crystal; case; theory; remark; result
adsorption structure of CF₂ on bare, non-hydroxylated m-HfO₂(-111); molecular adsorption, coverage 0.76 nm⁻²; r²SCAN+rVV10; at best metastable, as a reacted form is lower in r2SCAN+rVV10; "energy cost of deforming the surface to its adsorbed geometry 0.88 eV; E_def(adsorbate) 0.19 eV; interaction energy between the deformed adsorbate and the deformed surface -3.06 eV; ΔEc,nl on adsorption (nonlocal dispersion term) -0.18 eV; ΔZPE_ads 0.10 eV; highest adsorbate harmonic frequency 1115 cm^-1"
GaEt3 adsorbed on Si(100)-(2×1), with one OH and one H on each dimer, and every OH on the same side of the row; molecular adsorption, coverage 0.85 nm⁻²; r²SCAN+rVV10; -; "energy cost of deforming the surface to its adsorbed geometry 0.10 eV; E_def(adsorbate) 0.17 eV; interaction energy between the deformed adsorbate and the deformed surface -1.28 eV; ΔEc,nl on adsorption (nonlocal dispersion term) -0.45 eV"
SiMe3Cl adsorbed on Ru(0001), with a full layer of H in fcc hollows; molecular adsorption, coverage 0.99 nm⁻²; r²SCAN+rVV10; -; "energy cost of deforming the surface to its adsorbed geometry 0.00 eV; E_def(adsorbate) 0.00 eV; interaction energy between the deformed adsorbate and the deformed surface -0.42 eV; ΔEc,nl on adsorption (nonlocal dispersion term) -0.35 eV"
HCHO adsorbed on bare cubic TaN(100), distorted; coverage 0.65 per nm², intact; r²SCAN+rVV10; "the thin slab distorts; the surface is metastable, as it has a lower form"; "energy cost of deforming the surface to its adsorbed geometry 0.88 eV; E_def(adsorbate) 2.77 eV; interaction energy between the deformed adsorbate and the deformed surface -6.40 eV; ΔEc,nl on adsorption (nonlocal dispersion term) -0.20 eV; ΔZPE_ads 0.08 eV; highest adsorbate harmonic frequency 2999 cm^-1"
acetic acid adsorbed on fluorinated anatase TiO2(101), with 5.2 terminal F and 5.2 bridging F per nm²; coverage 0.86 per nm², intact; r²SCAN+rVV10; -; "energy cost of deforming the surface to its adsorbed geometry 1.00 eV; E_def(adsorbate) 0.12 eV; interaction energy between the deformed adsorbate and the deformed surface -1.84 eV; ΔEc,nl on adsorption (nonlocal dispersion term) -0.29 eV"
CHF₃ adsorbed on α-cristobalite SiO₂(101) with 4.9 Si-CH₃ per nm²; molecular adsorption, coverage 0.61 nm⁻²; r²SCAN+rVV10; -; "energy cost of deforming the surface to its adsorbed geometry 0.02 eV; E_def(adsorbate) 0.01 eV; interaction energy between the deformed adsorbate and the deformed surface -0.31 eV; ΔEc,nl on adsorption (nonlocal dispersion term) -0.15 eV; ΔZPE_ads 0.02 eV; highest adsorbate harmonic frequency 3142 cm^-1"
atomic S adsorbed on the clean TiN(100) surface; areal density of adsorbates: 0.86 nm⁻²; r²SCAN+rVV10; a bond of the surface opens; "energy cost of deforming the surface to its adsorbed geometry 1.52 eV; interaction energy between the deformed adsorbate and the deformed surface -5.80 eV; ΔEc,nl on adsorption (nonlocal dispersion term) -0.10 eV; ΔZPE_ads 0.04 eV; highest adsorbate harmonic frequency 513 cm^-1"
acetic acid adsorbed on β-Si3N4(0001) with 6.0 F and 6.0 NH per nm²; molecular adsorption, coverage 0.67 nm⁻²; r²SCAN+rVV10; -; "energy cost of deforming the surface to its adsorbed geometry 0.08 eV; E_def(adsorbate) 0.03 eV; interaction energy between the deformed adsorbate and the deformed surface -0.78 eV; ΔEc,nl on adsorption (nonlocal dispersion term) -0.22 eV"
3-hexyne adsorbed on amorphous Si2N2O with 1.7 NH2, 3.4 OH and 3.4 NH per nm²; molecular adsorption, coverage 0.85 nm⁻²; r²SCAN+rVV10; "one small patch, and a learned potential made the glass; the surface is metastable, as it has a lower form"; "energy cost of deforming the surface to its adsorbed geometry 0.06 eV; E_def(adsorbate) 0.01 eV; interaction energy between the deformed adsorbate and the deformed surface -0.81 eV; ΔEc,nl on adsorption (nonlocal dispersion term) -0.37 eV"
atomic N adsorbed on hydroxylated bixbyite Y2O3(111), with 3.1 bridging OH per nm²; areal density of adsorbates: 0.52 nm⁻²; r²SCAN+rVV10; a bond of the surface opens; "energy cost of deforming the surface to its adsorbed geometry 2.03 eV; interaction energy between the deformed adsorbate and the deformed surface -4.00 eV; ΔEc,nl on adsorption (nonlocal dispersion term) -0.11 eV; ΔZPE_ads 0.09 eV; highest adsorbate harmonic frequency 1136 cm^-1"
3-hexyne adsorbed on bare RuO2(110); molecular adsorption, coverage 0.85 nm⁻²; r²SCAN+rVV10; "the slab's magnetism is unchecked; the slab's magnetism is probably much exaggerated"; "energy cost of deforming the surface to its adsorbed geometry 1.60 eV; E_def(adsorbate) 2.96 eV; interaction energy between the deformed adsorbate and the deformed surface -7.39 eV; ΔEc,nl on adsorption (nonlocal dispersion term) -0.46 eV"
TiCl4 adsorbed on AlN(10-10), with one OH on each top Al and one H on each top N; coverage 1.08 per nm², intact; r²SCAN+rVV10; the surface is metastable, as it has a lower form; "energy cost of deforming the surface to its adsorbed geometry 0.74 eV; E_def(adsorbate) 1.51 eV; interaction energy between the deformed adsorbate and the deformed surface -3.97 eV; ΔEc,nl on adsorption (nonlocal dispersion term) -0.49 eV; ΔZPE_ads 0.02 eV; highest adsorbate harmonic frequency 424 cm^-1"
N₂H₄ adsorbed on the hydroxylated α-Al₂O₃ (0001) surface (15.3 bridging OH nm⁻²); molecular adsorption, coverage 0.73 nm⁻²; r²SCAN+rVV10; -; "energy cost of deforming the surface to its adsorbed geometry 0.07 eV; E_def(adsorbate) 0.02 eV; interaction energy between the deformed adsorbate and the deformed surface -0.77 eV; ΔEc,nl on adsorption (nonlocal dispersion term) -0.16 eV; ΔZPE_ads 0.07 eV; highest adsorbate harmonic frequency 3546 cm^-1"
SO₂/H/Si₀.₅Ge₀.₅(100)-(2×1) with 1 ML H, i.e. one H per surface dimer atom; molecular adsorption, coverage 0.82 nm⁻²; r²SCAN+rVV10; one random arrangement of the alloy; "energy cost of deforming the surface to its adsorbed geometry 0.01 eV; E_def(adsorbate) 0.00 eV; interaction energy between the deformed adsorbate and the deformed surface -0.28 eV; ΔEc,nl on adsorption (nonlocal dispersion term) -0.17 eV; ΔZPE_ads 0.02 eV; highest adsorbate harmonic frequency 1337 cm^-1"
OH precursor or reactant on an unpassivated β-Mo₂N(001) surface; molecular adsorption, coverage 0.69 nm⁻²; r²SCAN+rVV10; the surface is metastable, as it has a lower form; "energy cost of deforming the surface to its adsorbed geometry 0.25 eV; E_def(adsorbate) 0.00 eV; interaction energy between the deformed adsorbate and the deformed surface -4.22 eV; ΔEc,nl on adsorption (nonlocal dispersion term) -0.10 eV; ΔZPE_ads 0.12 eV; highest adsorbate harmonic frequency 3789 cm^-1"
BuSH adsorbed on a free monolayer of MoS2; molecular adsorption, coverage 0.72 nm⁻²; r²SCAN+rVV10; -; "energy cost of deforming the surface to its adsorbed geometry 0.00 eV; E_def(adsorbate) 0.01 eV; interaction energy between the deformed adsorbate and the deformed surface -0.49 eV; ΔEc,nl on adsorption (nonlocal dispersion term) -0.35 eV"
GeH₄/Ge(100)-p(2×2), clean surface with buckled dimers; molecular adsorption, coverage 0.78 nm⁻²; r²SCAN+rVV10; at best metastable, as a reacted form is lower in r2SCAN+rVV10; "energy cost of deforming the surface to its adsorbed geometry 0.04 eV; E_def(adsorbate) 0.07 eV; interaction energy between the deformed adsorbate and the deformed surface -0.51 eV; ΔEc,nl on adsorption (nonlocal dispersion term) -0.19 eV; ΔZPE_ads 0.02 eV; highest adsorbate harmonic frequency 2199 cm^-1"
Ti(OiPr)4 adsorbed on a free sheet of graphene; molecular adsorption, coverage 0.68 nm⁻²; r²SCAN+rVV10; -; "energy cost of deforming the surface to its adsorbed geometry 0.00 eV; E_def(adsorbate) 0.05 eV; interaction energy between the deformed adsorbate and the deformed surface -0.95 eV; ΔEc,nl on adsorption (nonlocal dispersion term) -0.66 eV"
ZnMe2 adsorbed on hydroxylated β-Ga2O3(010), with 5.8 terminal OH and 5.8 bridging OH per nm²; coverage 0.73 per nm², intact; r²SCAN+rVV10; at best metastable, as a reacted form is lower in r2SCAN+rVV10; "energy cost of deforming the surface to its adsorbed geometry 0.21 eV; E_def(adsorbate) 0.16 eV; interaction energy between the deformed adsorbate and the deformed surface -1.17 eV; ΔEc,nl on adsorption (nonlocal dispersion term) -0.29 eV"
ZrCp(NMe2)3 adsorbed on bare monoclinic ZrO2(-111); coverage 0.75 per nm², intact; r²SCAN+rVV10; -; "energy cost of deforming the surface to its adsorbed geometry 1.00 eV; E_def(adsorbate) 2.52 eV; interaction energy between the deformed adsorbate and the deformed surface -6.25 eV; ΔEc,nl on adsorption (nonlocal dispersion term) -1.20 eV"